First-principles data

HfTa2C3 (I4/mmm), [100] axis strained uniaxially by +0.8% by PBEsol => lattice constant c 13.45 Å, density 14.03 g/cm³, mean distance to the nearest neighbour 2.227 Å, shortest distance from Hf to its first shell of neighbours 2.252 Å, longest distance from Hf to its first shell of neighbours 2.269 Å, mean transverse strain -0.199 %
Ti4Co5Ni (P4/mmm), [100] axis strained uniaxially by +2.4% by PBE => lattice constant c 13.94 Å, density 7.161 g/cm³, mean distance to the nearest neighbour 2.522 Å, shortest distance from Co to its first shell of neighbours 2.476 Å, longest distance from Co to its first shell of neighbours 3.074 Å, mean transverse strain -1.473 %